An O atom (neighbours Ga at 1.85 Å (which has 4 O), Zn at 2.07 Å (5 O), In at 2.09 Å (5 O); 2.43 Å from the defect) at an O vacancy (charge +2; the missing O was bonded to 1 In and 2 Ga; nearest metals Ga at 2.4 Å, In at 2.5 Å, Ga at 2.5 Å, Zn at 2.9 Å and Zn at 3.3 Å) in amorphous In-Ga-Zn oxide (In:Ga:Zn = 1:3:2) (1 eV broadening, energy scale calibrated to ZnO's measured peak) was studied in r2SCAN with a full core hole (remark: such values missed their lab check; a learned potential made the glass), where its photon energy at which the O K-edge absorption cross section first reaches 0.25 Mb equals 531.51 eV, its O K-edge absorption centroid position in the 528–548 eV window equals 538.33 eV, its O K-edge XAS peak position (1st of 3 peaks) equals 533.7 eV, its energy of the 2nd of 3 maxima in the oxygen K-edge X-ray absorption spectrum equals 535.1 eV and its hν at O K-edge XAS peak 3 of 3 equals 539.4 eV. An O atom (neighbours Ga at 1.90 Å (which has 4 O), Ga at 1.95 Å (5 O), In at 2.07 Å (6 O)) in amorphous In-Ga-Zn-O (In:Ga:Zn = 3:2:1) (pristine structure from quench run 3, 1 eV line broadening, absolute energy scale set by the measured peak of ZnO) was studied in LAK with a full core hole on r2SCAN geometries (remark: such values missed their lab check; a learned potential made the glass), where its photon energy at which the O K-edge absorption cross section first reaches 0.25 Mb equals 531.98 eV, its O K-edge absorption centroid position in the 528–548 eV window equals 539.01 eV, its O K-edge XAS peak position (1st of 3 peaks) equals 533.9 eV, its energy of the 2nd of 3 maxima in the oxygen K-edge X-ray absorption spectrum equals 538.1 eV and its hν at O K-edge XAS peak 3 of 3 equals 543.7 eV. An O atom (neighbours Ga at 1.83 Å (which has 4 O), Ga at 1.96 Å (5 O), Ga at 1.97 Å (5 O)) in amorphous gallium zinc oxide with an atomic Ga:Zn ratio of 5:1 (pristine structure from quench run 7, 1 eV line broadening, absolute energy scale set by the measured peak of ZnO) was studied in r2SCAN with half a core hole (remark: such values missed their lab check; a learned potential made the glass), where its photon energy at which the O K-edge absorption cross section first reaches 0.25 Mb equals 532.12 eV, its O K-edge absorption centroid position in the 528–548 eV window equals 539.47 eV, its O K-edge XAS peak position (1st of 3 peaks) equals 534.6 eV, its energy of the 2nd of 3 maxima in the oxygen K-edge X-ray absorption spectrum equals 541.7 eV and its hν at O K-edge XAS peak 3 of 3 equals 544.5 eV. Within r2SCAN with half a core hole, an O atom (neighbours Zn at 1.93 Å (which has 4 O), Ga at 2.00 Å (5 O), Zn at 2.01 Å (4 O), Zn at 2.04 Å (5 O)) in amorphous gallium zinc oxide with an atomic Ga:Zn ratio of 1:2 (pristine structure from quench run 5, 1 eV line broadening, absolute energy scale set by the measured peak of ZnO) (remark: such values missed their lab check; a learned potential made the glass) is found to have a photon energy at which the O K-edge absorption cross section first reaches 0.25 Mb of 531.90 eV, an O K-edge absorption centroid position in the 528–548 eV window of 539.20 eV, an O K-edge XAS peak position (1st of 4 peaks) of 535.0 eV, an energy of the 2nd of 4 maxima in the oxygen K-edge X-ray absorption spectrum of 538.6 eV, a hν at O K-edge XAS peak 3 of 4 of 541.3 eV and an O K-edge XANES peak energy (peak 4 of 4) of 546.6 eV. Within r2SCAN with half a core hole, an O atom (neighbours Ga at 1.80 Å (which has 4 O), Ga at 1.91 Å (5 O), In at 2.18 Å (5 O); 1.93 Å from the defect) at an O vacancy (charge +2; the missing O was bonded to 1 In, 2 Ga and 1 Zn; nearest metals Ga at 2.1 Å, In at 2.2 Å, Ga at 2.3 Å, Zn at 2.4 Å and Ga at 3.6 Å) in amorphous InGaZnO4 quenched at 270 K/ps (broadening width 1 eV, energies corrected to reproduce the experimental peak in ZnO) (remark: such values missed their lab check; a learned potential made the glass) is found to have a photon energy at which the O K-edge absorption cross section first reaches 0.25 Mb of 532.40 eV, an O K-edge absorption centroid position in the 528–548 eV window of 538.67 eV and a photon energy at the only peak of the oxygen K-edge X-ray absorption spectrum of 535.9 eV. An O atom (of a hydroxyl; neighbours Ga at 1.95 Å (which has 5 O), In at 2.16 Å (5 O); H at 0.975 Å; 0.98 Å from the defect) at interstitial H (charge +1; as a hydroxyl; nearest metals Ga at 2.4 Å, Ga at 2.4 Å, In at 2.8 Å, In at 2.9 Å and Ga at 3.0 Å) in amorphous indium gallium oxide with an atomic In:Ga ratio of 1:1 (broadening width 1 eV, energies corrected to reproduce the experimental peak in ZnO) was studied in LAK with a full core hole on r2SCAN geometries (remark: such values missed their lab check; a learned potential made the glass; includes a lasting rearrangement of the glass), where its photon energy at which the O K-edge absorption cross section first reaches 0.25 Mb equals 533.44 eV, its O K-edge absorption centroid position in the 528–548 eV window equals 539.64 eV, its O K-edge XAS peak position (1st of 2 peaks) equals 535.1 eV and its energy of the 2nd of 2 maxima in the oxygen K-edge X-ray absorption spectrum equals 540.3 eV. Within LAK with a full core hole on r2SCAN geometries, an O atom (neighbours Zn at 1.87 Å (which has 4 O), Zn at 1.91 Å (4 O), Zn at 2.01 Å (4 O), Zn at 2.02 Å (4 O)) in amorphous gallium zinc oxide with an atomic Ga:Zn ratio of 1:5 (pristine structure from quench run 6, 1 eV line broadening, absolute energy scale set by the measured peak of ZnO) (remark: such values missed their lab check; a learned potential made the glass) is found to have a photon energy at which the O K-edge absorption cross section first reaches 0.25 Mb of 532.03 eV, an O K-edge absorption centroid position in the 528–548 eV window of 538.68 eV, an O K-edge XAS peak position (1st of 2 peaks) of 536.9 eV and an energy of the 2nd of 2 maxima in the oxygen K-edge X-ray absorption spectrum of 541.2 eV. An O atom (neighbours Ga at 1.85 Å (which has 4 O), Ga at 1.98 Å (5 O), In at 2.13 Å (5 O); 3.13 Å from the defect) at an O vacancy (charge 0; the missing O was bonded to 4 In; nearest metals In at 1.9 Å, In at 2.1 Å, In at 2.2 Å, Ga at 3.3 Å and In at 3.6 Å) in amorphous indium gallium oxide with an atomic In:Ga ratio of 1:2 (broadening width 1 eV, energies corrected to reproduce the experimental peak in ZnO) was studied in r2SCAN with half a core hole (remark: such values missed their lab check; a learned potential made the glass), where its photon energy at which the O K-edge absorption cross section first reaches 0.25 Mb equals 531.80 eV, its O K-edge absorption centroid position in the 528–548 eV window equals 539.11 eV, its O K-edge XAS peak position (1st of 3 peaks) equals 533.5 eV, its energy of the 2nd of 3 maxima in the oxygen K-edge X-ray absorption spectrum equals 539.0 eV and its hν at O K-edge XAS peak 3 of 3 equals 542.2 eV.